Simulation summary

O vacancy near the interface of SiO2 on the (0001) and (000-1) faces of 4H-SiC, 0.7 Å into the amorphous SiO2 from interface 2, the C face, (000-1), of 4H-SiC against SiO2, at a site bonded to 1 C + 1 Si by HSE06 (remark: one site in one model; one charge is only metastable; this method missed its lab check) -> E_t − E_v (+1/0), 4H-SiC -0.66 eV, ε(+1/0) relative to the conduction band minimum of 4H-SiC, measured downward 3.79 eV, (+1/0) charge transition level above the a-SiO2 VBM 1.66 eV, conduction band minimum of amorphous SiO2 minus the (+1/0) charge transition level 5.81 eV, E_t − E_v (0/-1), 4H-SiC 3.97 eV, ε(0/-1) relative to the conduction band minimum of 4H-SiC, measured downward -0.84 eV